Simulation summary

DFT-HSE06 predicts that monoclinic BaMoS4 [C2/m] has a calculated least direct gap of 1.64 eV.

r2SCAN+rVV10 gives monoclinic Li2TeO4 (lithium tellurate) [P21/c] (non-spin-polarized) an energy of formation of -1.71 eV per atom.

DFT-r2SCAN gives the tetragonal YNiSn3(103) surface [I4/mmm] (non-spin-polarized) a surface energy of 0.88 J/m².

DFT-r2SCAN predicts that orthorhombic Ca2Pt8P [Amm2] has a net moment of 0.00 μB per atom.

DFT-r2SCAN gives Gd2LuYSi2O10 [P-1] (remark: the magnetic order is undecided) a largest atomic moment of 6.86 μB, a magnetisation of 0.00 T and a lead of parallel spins over the best other order of -1 meV per magnetic atom.

DFT-HSE06 gives anhydrite (anhydrous calcium sulfate) [Cmcm] a calculated least direct gap of 8.70 eV.

r2SCAN+rVV10 predicts that orthorhombic Na3Au [Cmcm] has a density of 4.14 g/cm³, an energy above competing phases of 21 meV/atom, a cohesive energy of 1.96 eV/atom and a states at Fermi level of 0.29 per eV per atom.

DFT-r2SCAN predicts that the mullite-type Bi2Fe4O9(100) surface has a surface energy of 0.83 J/m².